We ran SG4 on tetragonal NaAuZn2Sn in I4mm, #107 and found that its E_f is -0.11 eV atom⁻¹. We ran r²SCAN on tetragonal TiMnSb in P4/nmm, #129 (remark: without LO-TO splitting) and found that its top zone-centre optical mode is 317 cm-1. When orthorhombic MgAgAl in Cmcm, #63 is calculated with HSE (remark: doubtful: it includes the strain energy of another functional's geometry), the E_f is -0.11 eV atom⁻¹. When NbRuSi in P-6m2 (+2% biaxial strain in the (10-10) plane) is calculated with LDA (VWN), the mean density of states in a window of roughly ±0.2 eV centred on E_F is 0.561 states/eV per atom and the average v_F is 5.020 10⁵ m/s.